MgSc4S5 (space group I4/m) | r²SCAN | wavelength at the reflectance minimum 440 nm | dip reflectance 3 %
Sc8CN3 (space group R-3m) | r²SCAN | wavelength at the reflectance minimum 450 nm | dip reflectance 23 %
SrYIn (space group P4/nmm) | r²SCAN | wavelength at the reflectance minimum 610 nm | dip reflectance 40 %
Th2Ru6C5 (space group P4/mbm) | r²SCAN | wavelength at the reflectance minimum 400 nm | dip reflectance 47 %
SrNiSn2 (space group Pnma) | r²SCAN | wavelength at the reflectance minimum 630 nm | dip reflectance 44 %
La2Rh3CuSn4 (space group P-4m2) | r²SCAN | wavelength at the reflectance minimum 390 nm | dip reflectance 34 %
Zr2TiRh5 (space group Pbam) | r²SCAN | wavelength at the reflectance minimum 480 nm | dip reflectance 50 %
Nb4AuGeC2 (space group P-6m2) | r²SCAN | wavelength at the reflectance minimum 540 nm | dip reflectance 47 %
B2 YCd (space group Pm-3m) | r²SCAN | wavelength at the reflectance minimum 410 nm | dip reflectance 44 %
Ba2MgZn5 (space group P1) | r²SCAN | wavelength at the reflectance minimum 480 nm | dip reflectance 55 %
Sc5Pd6Ag (space group Immm) | r²SCAN | wavelength at the reflectance minimum 440 nm | dip reflectance 30 %
CuSnP2 (space group I-42d) | r²SCAN | wavelength at the reflectance minimum 650 nm | dip reflectance 12 %